DFT results

crystal	space group	theory	remark	result
ordered AgAlTe1.5Se0.5	No. 5	r2SCAN and r2SCAN+rVV10	signs depend on the cell's orientation	Pockels coefficient r41 -1.88 pm/V; Pockels coefficient r22 -0.67 pm/V
gamma-aluminium oxyhydroxide	No. 36	r2SCAN and r2SCAN+rVV10	signs depend on the cell's orientation	Pockels coefficient r42 -2.06 pm/V; Pockels coefficient r23 -1.60 pm/V; Pockels coefficient r33 -1.22 pm/V; Pockels coefficient r13 -0.34 pm/V; Pockels coefficient r51 0.10 pm/V
Se	C2221	r2SCAN and r2SCAN+rVV10	signs depend on the cell's orientation	Pockels coefficient r63 -3.86 pm/V; Pockels coefficient r41 -3.06 pm/V; Pockels coefficient r52 -2.83 pm/V
silver orthophosphate (Ag3PO4)	No. 161	r2SCAN	signs depend on the cell's orientation	Pockels coefficient r13 -3.46 pm/V; Pockels coefficient r22 1.68 pm/V; Pockels coefficient r51 -1.13 pm/V; Pockels coefficient r33 -0.01 pm/V
Sr7H12Cl2	No. 174	r2SCAN	signs depend on the cell's orientation	Pockels coefficient r11 -0.22 pm/V; Pockels coefficient r22 -0.04 pm/V
ZnIn2Te2Se2	No. 5	r2SCAN and r2SCAN+rVV10	signs depend on the cell's orientation	Pockels coefficient r12 -6.70 pm/V; Pockels coefficient r61 -5.30 pm/V; Pockels coefficient r43 4.18 pm/V; Pockels coefficient r32 3.76 pm/V; Pockels coefficient r22 -0.70 pm/V; Pockels coefficient r41 0.56 pm/V
Zn2TeSe	P3m1	r2SCAN and r2SCAN+rVV10	signs depend on the cell's orientation	Pockels coefficient r33 3.41 pm/V; Pockels coefficient r13 -1.19 pm/V; Pockels coefficient r51 -1.07 pm/V; Pockels coefficient r22 0.80 pm/V
CdC7H2O6·3H2O	P1	r2SCAN	signs depend on the cell's orientation	Pockels coefficient r33 -1.55 pm/V; Pockels coefficient r22 1.35 pm/V; Pockels coefficient r13 1.25 pm/V; Pockels coefficient r53 -0.96 pm/V; Pockels coefficient r32 0.88 pm/V; Pockels coefficient r23 0.77 pm/V
W2MoSe4S2	No. 156	r2SCAN and r2SCAN+rVV10	signs depend on the cell's orientation	Pockels coefficient r33 0.60 pm/V; Pockels coefficient r22 0.39 pm/V; Pockels coefficient r51 -0.21 pm/V; Pockels coefficient r13 -0.07 pm/V
ordered Mg0.75Zn0.25O	No. 215	r2SCAN	signs depend on the cell's orientation	Pockels coefficient r41 1.72 pm/V
MgGaF5	C2221	r2SCAN	signs depend on the cell's orientation	Pockels coefficient r52 0.56 pm/V; Pockels coefficient r63 0.30 pm/V; Pockels coefficient r41 -0.16 pm/V
CuZn2AlS4	No. 121	r2SCAN	signs depend on the cell's orientation	Pockels coefficient r41 1.03 pm/V; Pockels coefficient r63 0.78 pm/V